Simulation summary

Ti at the symmetric Σ9 (114)[1$\bar{1}$0] tilt GB in Cu (fcc), 0.92 solute atoms per nm² / r2SCAN (remark: this method missed its lab check; a lower structure may exist) / segregation energy from its most stable site in bulk Cu (negative if bound) (most stable site) -0.42 eV